Compound, Symmetry, System, Functional, Remark, Result
Ag3As11, Cm, +1% biaxial strain in the (001) plane, PBEsol, -, strain-induced change in total energy 1.088 meV atom⁻¹
Si-III, -, +1% biaxial strain in the (111) plane, modified Tersoff (force field), -, strain-induced change in total energy 1.188 meV atom⁻¹; mean in-plane stress (negative in compression) 1.037 GPa
ordered Ga0.5Al0.5N, No. 123, -1% biaxial strain in the (100) plane, PET-MAD-S 1.6 (machine-learned potential), -, strain-induced change in total energy 3.603 meV atom⁻¹; mean in-plane stress (negative in compression) -6.587 GPa
tiemannite (HgSe), -, -1.5% uniaxial strain along [111], r2SCAN, -, "strain-induced change in total energy 1.095 meV atom⁻¹; σ (uniaxial, tension positive) -0.802 GPa"
Cu2HgZrSe2Te2, No. 42, +1% biaxial strain in the (100) plane, PET-OMat-S (machine-learned potential), -, strain-induced change in total energy 1.209 meV atom⁻¹; mean in-plane stress (negative in compression) 0.710 GPa
In2NP, No. 156, -0.75% biaxial strain in the (0001) plane, PBEsol, -, strain-induced change in total energy 0.972 meV atom⁻¹; mean in-plane stress (negative in compression) -1.095 GPa
rhombohedral LaAlO3, -, -1.5% biaxial strain in the (0001) plane, r²SCAN+D3(BJ)-ATM, -, strain-induced change in total energy 7.301 meV atom⁻¹; mean in-plane stress (negative in compression) -7.377 GPa
ScAuGe, No. 216, -1.6% uniaxial strain along [111], PET-OMAD-S (machine-learned potential), -, "strain-induced change in total energy 2.409 meV atom⁻¹; σ (uniaxial, tension positive) -2.415 GPa"
TiSiO4, No. 216, +3% biaxial strain in the (001) plane, PBEsol, -, strain-induced change in total energy 9.511 meV atom⁻¹; mean in-plane stress (negative in compression) 2.545 GPa
Ba2LaTaO6, No. 12, "-3% biaxial strain in the (001) plane, other dimensions held", PBEsol, -, strain-induced change in total energy 26.63 meV atom⁻¹; mean in-plane stress (negative in compression) -9.544 GPa
MgZnO2, Pmmn, +3% biaxial strain in the (100) plane, rigid-ion Morse (force field), -, strain-induced change in total energy 17.70 meV atom⁻¹; mean in-plane stress (negative in compression) 9.748 GPa
TaNO, No. 109, "+1.5% biaxial strain in the (001) plane, other dimensions held", PET-OMAD-S (machine-learned potential), -, strain-induced change in total energy 10.57 meV atom⁻¹; mean in-plane stress (negative in compression) 8.248 GPa
CdHfO3, R-3, +0.8% biaxial strain in the (10-10) plane, PBEsol, -, strain-induced change in total energy 1.034 meV atom⁻¹; mean in-plane stress (negative in compression) 1.582 GPa
kesterite Ag2ZnSnTe4, -, "+2.25% biaxial strain in the (001) plane, other dimensions held", r²SCAN+SOC, -, strain-induced change in total energy 8.854 meV atom⁻¹; mean in-plane stress (negative in compression) 1.853 GPa
layered LiCoO2, R-3m, +3.6% uniaxial strain along [1-100], PBEsol, -, "strain-induced change in total energy 9.814 meV atom⁻¹; σ (uniaxial, tension positive) 10.99 GPa"
Ga5N3As2, No. 160, -2% biaxial strain in the (10-10) plane, PBEsol0, -, strain-induced change in total energy 8.937 meV atom⁻¹; mean in-plane stress (negative in compression) -4.782 GPa
L12 Ni3Fe, Pm-3m, "+2.4% biaxial strain in the (001) plane, other dimensions held", EAM (force field), -, strain-induced change in total energy 12.54 meV atom⁻¹; mean in-plane stress (negative in compression) 7.009 GPa
MgCdZnO3, No. 156, -0.75% uniaxial strain along [1-100], r2SCAN, -, "strain-induced change in total energy 0.219 meV atom⁻¹; σ (uniaxial, tension positive) -0.660 GPa"
B2AsSb, R3m, +0.8% biaxial strain in the (0001) plane, PBEsol, -, strain-induced change in total energy 1.824 meV atom⁻¹; mean in-plane stress (negative in compression) 2.328 GPa
beta1-Cu3Al, Fm-3m, -1% uniaxial strain along [001], LDA, "doubtful: the k-mesh, or the interpolation on it, may be too coarse", "strain-induced change in total energy 0.259 meV atom⁻¹; σ (uniaxial, tension positive) -0.366 GPa"
ordered Ga0.8Al0.2P0.4As0.6, No. 160, +3% biaxial strain in the (0001) plane, r2SCAN, -, strain-induced change in total energy 21.18 meV atom⁻¹; mean in-plane stress (negative in compression) 4.924 GPa
Al2CO, No. 115, +1% biaxial strain in the (001) plane, TM, -, strain-induced change in total energy 1.430 meV atom⁻¹; mean in-plane stress (negative in compression) 2.106 GPa
Ca2LaTaO6, No. 12, +1.12% shear strain between [100] and [010], PBEsol, -, strain-induced change in total energy 0.110 meV atom⁻¹; shear stress 0.223 GPa
MgHg6Te7, R3m, +1.6% uniaxial strain along [0001], r2SCAN, -, "strain-induced change in total energy 1.402 meV atom⁻¹; σ (uniaxial, tension positive) 0.806 GPa"